Calculated properties

compound  symmetry  case  method  result
rhombohedral RbCsH2  R-3m  -  DFT-PBE  lattice constant a 4.408 Å; lattice constant c 21.71 Å
LaRhO3  Pnma  (001) surface, 10.9 Å film  DFT-r2SCAN  ionization energy 4.42 eV